Task: estimate the r2SCAN result for the (100) surface of VNbO4 (I-4m2) (7.8 Å film).
Answer: electron affinity (EA) 4.74 eV

Task: estimate the r2SCAN result for the (111) surface plane of cuprite-type Ag2O (film 10.9 angstroms in thickness).
Answer: electron affinity (EA) 4.43 eV

Task: estimate the PBEsol result for a free-standing 2D crystal of trigonal Pt1 S2 (No. 164) (3-layer).
Answer: electron affinity (EA) 4.92 eV

Q: What does r2SCAN+rVV10 give for a free-standing 2D crystal of orthorhombic ordered GeSe0.5Te0.5 (No. 26) (3-layer) (remark: doubtful: the cells may differ in a second way, such as a distortion that only some of them made, so their differences needn't come from the stated change)?
A: The electron affinity (EA) is 3.67 eV.

Q: What does LDA give for the (110) surface plane of tetragonal Al1 Ga1 N3 Sc1 (No. 107) (film 4.3 angstroms in thickness)?
A: The electron affinity (EA) is 3.18 eV.

Task: estimate the PBEsol result for the (100) surface plane of tetragonal Cd3 S1 Se2 (No. 119) (film 4.3 angstroms in thickness).
Answer: electron affinity (EA) 3.88 eV

Q: What does HSE06 give for the (11-20) surface plane of trigonal Al1 Cu2 In1 O4 (No. 164) (film 6.2 angstroms in thickness)?
A: The electron affinity (EA) is 3.77 eV.

Task: estimate the PBE result for the (11-20) surface of HgZnTe2 (P3m1) (4.5 Å film).
Answer: electron affinity (EA) 3.46 eV

Task: estimate the LDA result for a free-standing 2D crystal of Bi3 S6 Sb1 (remark: doubtful).
Answer: electron affinity (EA) 5.48 eV

Task: estimate the LDA result for the (110) surface of RhTaO4 (I41md) (7.1 Å film).
Answer: electron affinity (EA) 6.51 eV

Task: estimate the rev-vdW-DF2 result for a free-standing 2D crystal of orthorhombic ordered GeS0.5Se0.5 (No. 26) (1-layer).
Answer: electron affinity (EA) 3.48 eV

Task: estimate the HSE06@PBE result for a thin (010)-oriented layer of Al2 As3 Ga1 (thickness ≈ 12 Å, indexed as {110} in the underlying cubic cell).
Answer: electron affinity (EA) 3.84 eV

Task: estimate the HSE06@PBE result for the (110) surface plane of tetragonal GeS2 (No. 122) (film 5.9 angstroms in thickness).
Answer: electron affinity (EA) 4.28 eV

Q: What does LAK give for the (100) surface plane of orthorhombic Al3 N2 P1 (No. 44) (film 10.0 angstroms in thickness)?
A: The electron affinity (EA) is 3.33 eV.

Q: What does r2SCAN give for a thin (110)-oriented layer of Cl1 K1 (thickness of about 11 Å, with substitution of the outermost K by Rb)?
A: The electron affinity (EA) is 0.74 eV.

Task: estimate the PBE result for the (001) surface plane of cubic F1 Rb1 (No. 225) (film 13.7 angstroms in thickness).
Answer: electron affinity (EA) 0.70 eV

Task: estimate the rVV10 result for the (10-10) surface plane of hexagonal CdSe (film 14.8 angstroms in thickness).
Answer: electron affinity (EA) 4.73 eV
In the lab, CdSe (hexagonal, P63mc) shows an electron affinity of 4.95 eV.

Task: estimate the PBE+D3(BJ) result for the (010) surface plane of FeB-type LaSi (film 4.0 angstroms in thickness).
Answer: electron affinity (EA) 2.32 eV

Q: What does PW91 give for the (010) surface plane of monoclinic Al6 As2 P1 Sb3 (No. 8) (film 18.7 angstroms in thickness)?
A: The electron affinity (EA) is 4.27 eV.

Task: estimate the PBEsol result for the (11-20) surface plane of rhombohedral Ca2 Cl1 N1 (No. 166) (film 10.9 angstroms in thickness).
Answer: electron affinity (EA) 1.62 eV

Task: estimate the LDA result for the (10-10) surface plane of NiAs-type MgTe (No. 194) (film 14.7 angstroms in thickness).
Answer: electron affinity (EA) 4.61 eV

Task: estimate the LDA result for the (11-20) surface plane of hexagonal CdTe (film 11.5 angstroms in thickness).
Answer: electron affinity (EA) 4.23 eV
In experiments on CdTe (zinc blende, F-43m), the electron affinity is 4.28 eV (300 K).

Task: estimate the PBE+D3(BJ) result for a free-standing 2D crystal of rhombohedral Br3 F3 Sc2 (No. 146) (3-layer) (remark: doubtful).
Answer: electron affinity (EA) 3.18 eV

Q: What does LDA give for a free-standing 2D crystal of berndtite (SnS2) (No. 164) (1-layer)?
A: The electron affinity (EA) is 5.52 eV.
In the lab, SnS2 (P-3m1) shows an electron affinity of 4.16 eV (single crystal, 300 K, slight surface contamination, possible band bending, XPS and IPES).